Calculated properties

We ran LDA on In2GaAlP4 in I-4 and found that its In3AlP4–Ga3AlP4 mixing energy (I-42m endmembers as reference) is 1.572 meV per atom.

We ran PBEsol on GeSiN2O in Cc (remark: without LO-TO splitting) and found that its highest-frequency Γ mode without LO–TO splitting is 982 1/cm.

We ran PBEsol on lanthanum fluoroselenide (LaSeF) in P6_3mc and found that its static ε_r is 13.5.

We ran PBEsol on Rb2ZrClI3Br2 in Cm and found that its V/N is 37.1 A^3/atom.

We ran MACE-MPA-0 (machine-learned potential) on SrNiAuCd in R3m (on the lattice of SrNiAuZn) (remark: without LO-TO splitting) and found that its highest-frequency Γ mode without LO–TO splitting is 213 1/cm.

When La3CuSnSe7 in P6_3 is calculated with MACE-MPA-0 (machine-learned potential), the V/N is 26.8 A^3/atom.

When Hg3Zn4Se7 in I-4m2 is calculated with PBEsol, the Hill shear modulus is 20.91 GPa, the Young's modulus (Voigt–Reuss–Hill average) is 56.05 GPa, the elastic stiffness c11 is 91.26 GPa, the elastic stiffness c12 is 33.11 GPa, the elastic stiffness c13 is 50.57 GPa and the elastic stiffness c33 is 76.76 GPa.

We ran MACE-MPA-0 (machine-learned potential) on CaSc2Pt3 in P4/mmm and found that its minimum optical phonon frequency ω_min at the Γ point (imaginary modes negative) is 51.69 1/cm.